DFT results

BaRuO4 (space group P21/c); r2SCAN; elastic stiffness constant C44: 15.9 GPa; elastic stiffness constant C55: 10.4 GPa; elastic stiffness constant C66: 11.7 GPa; elastic stiffness constant C15: 0.7 GPa; elastic stiffness constant C25: -3.4 GPa; elastic stiffness constant C35: -2.2 GPa
Y4SbP2 (space group Cmcm, orthorhombic); r2SCAN+rVV10; elastic stiffness constant C44: 37.3 GPa; elastic stiffness constant C55: 45.4 GPa; elastic stiffness constant C66: 64.0 GPa